Simulation summary

formula, space group, functional, result
Sr2CuO3, Immm, r²SCAN, √⟨u²⟩ per Cartesian component for Sr at 0 K 0.038 Å; √⟨u²⟩ per Cartesian component for Cu at 0 K 0.039 Å; √⟨u²⟩ per Cartesian component for O at 0 K 0.058 Å
HgZnSe2, I-42d, r2SCAN+rVV10, √⟨u²⟩ per Cartesian component for Hg at 0 K 0.047 Å; √⟨u²⟩ per Cartesian component for Zn at 0 K 0.050 Å; √⟨u²⟩ per Cartesian component for Se at 0 K 0.044 Å
rhodium sulphate (Rh2(SO4)3), "R-3, rhombohedral", r²SCAN, √⟨u²⟩ per Cartesian component for Rh at 0 K 0.032 Å; √⟨u²⟩ per Cartesian component for S at 0 K 0.039 Å; √⟨u²⟩ per Cartesian component for O at 0 K 0.060 Å
SrSnV2O8, C2/c, r²SCAN, √⟨u²⟩ per Cartesian component for Sr at 0 K 0.045 Å; √⟨u²⟩ per Cartesian component for Sn at 0 K 0.033 Å; √⟨u²⟩ per Cartesian component for V at 0 K 0.039 Å; √⟨u²⟩ per Cartesian component for O at 0 K 0.062 Å